DFT results

O at the Σ7 (321)/[1̄11] symmetric tilt GB in bcc Mo, one solute atom per 0.93 nm²; DFT (PBEsol) (remark: only its sign in r2SCAN was checked against measurements); Rice-Wang change in the work of separation per solute atom (negative if embrittling) (solute at its most stable site on either fracture surface) -1.69 eV
amorphous InZnO_x (In/Zn = 5/1), O atom (bonded to 3 In and 1 Zn; 3.48 Å from the defect) at interstitial H (charge -1; as H on metal; nearest metals In at 1.9 Å, In at 1.9 Å, Zn at 2.8 Å, Zn at 2.9 Å and In at 3.1 Å); HSE06 on r2SCAN geometries (remark: such values missed their lab check; a learned potential made the glass; usually not the lowest form at this charge; includes a lasting rearrangement of the glass); quadrupole coupling C_Q of ¹⁷O -2.84 MHz
amorphous mixed oxide of indium, gallium and zinc in the atomic proportions 1:1:4, O atom (bonded to 3 Zn at 1.91 to 1.94 Å), defect-free, quenched sample 2; r2SCAN meta-GGA (remark: such values missed their lab check; a learned potential made the glass); quadrupole coupling C_Q of ¹⁷O -3.88 MHz; field-gradient asymmetry η 0.68
pair of neutral Mg and Te atoms in vacuum, lowest electronic state found, head-on collision, by centre-of-mass energy; scalar-relativistic r2SCAN (remark: not checked against measurements); distance of closest approach (at 1 eV) 1.934 Å; distance of closest approach (at 3 eV) 1.821 Å; distance of closest approach (at 10 eV) 1.596 Å; distance of closest approach (at 30 eV) 1.316 Å; distance of closest approach (at 100 eV) 1.013 Å; distance of closest approach (at 300 eV) 0.778 Å
Cl substituting for Si at the coincidence interface of B20 CoSi(001) with Ti(0001), substituting for Si on the interface plane, one solute atom per 1.15 nm², matched at 6:15 surface cells, rotated by 0°, Ti strained by 3.4% and -0.5%; r2SCAN meta-GGA (remark: not checked against measurements; an idealized interface, with no sites tried inside the Ti; the partner has distorted; a lower structure may exist; a lower, rearranged form isn't counted; the host has moments that may be an artifact; the interface was relaxed in a higher electronic state; the solute relaxes over 1 Å off that site); segregation energy from a substitutional site in bulk CoSi (negative if bound) -2.59 eV
Pt₂Si [I4/mmm, no. 139], off-center O on Pt's site; PBEsol + defect scattering theory (remark: not checked against measurements; spin-orbit coupling would change it); residual resistivity in the dilute limit (averaged over directions) 12.8 μΩ cm per at.%
electron-impact ion-pair formation from gas-phase HfCl₄(CO) producing HfCl₄⁻ and CO⁺; B2GP-PLYP-D3(BJ)//ωB97X-D3(BJ) (remark: not checked against measurements); thermochemical threshold energy at 0 K 13.24 eV
the reaction CH3OH* → CH2OH* + H* on Si-terminated Mo3Si(110); r2SCAN+rVV10//rev-vdW-DF2 (remark: not checked against measurements); reaction energy (each species adsorbed separately) 0.34 eV